Computed values

a-InGaZnO4 surface at a coverage of 6.9 OH/nm², band of the symmetric Si-Cl stretch of Cl bonded to Si (the 2nd highest in wavenumber of 3 such; one mode per cell) at the reacting site before the step O-H* + O-Si(SiCl3)Cl2* → (O)2Si(SiCl3)Cl* + HCl (earlier: Si2Cl6 binds at O-H and loses Cl as HCl; SiCl3 = trichlorosilyl), slab model with a cell area of 1.2 nm² / rev-vdW-DF2 (remark: such values missed their lab check in r2SCAN+rVV10; one small patch, and a learned potential made the glass) / ω_harm: 437 cm⁻¹
hydroxylated hexagonal La2O3(0001), with 10.0 OH per nm², band of the bend of OH bonded to three La (the highest in wavenumber of 4 such; one mode per cell) at the reacting site before the step O-H* + O-HfCl3* → (O)2HfCl2* + HCl (earlier: HfCl4 binds at O-H and loses Cl as HCl), 1.2 nm² cell / r2SCAN+rVV10 (remark: such values missed their lab check in r2SCAN+rVV10; one of several forms of this termination) / ω_harm: 686 cm⁻¹ / ν̃_harm with H replaced by ²H: 510 cm⁻¹
α-cristobalite SiO2(101) with 4.9 single silanols per nm², band of the twist of CH2 bonded to C and N (mixed with the twist of CH2 bonded to two C; the lower in wavenumber of 2 such; one mode per cell) at the reacting site after the step O-H* + SiMe3(NC4H8) → O-SiMe2(NC4H8)* + CH4, 1.6 nm² cell / r2SCAN+rVV10 (remark: such values missed their lab check in r2SCAN+rVV10; the product may have lower forms) / ω_harm: 1229 cm⁻¹
clean Ir(111), band of the bend of CH bonded to two C and Ru (mixed with the rock of CH2 bonded to two C; the 4th highest in wavenumber of 5 such; 8 modes per cell) at the reacting site after the step Ru(EtCp)2 → C14H17Ru* + H* (Ru(EtCp)2 dissociates at a C-H bond of an ethyl's CH3), slab model with a cell area of 1.0 nm² / PBEsol (remark: such values missed their lab check in r2SCAN+rVV10; the product may have lower forms) / intensity-weighted mean harmonic frequency: 865 cm⁻¹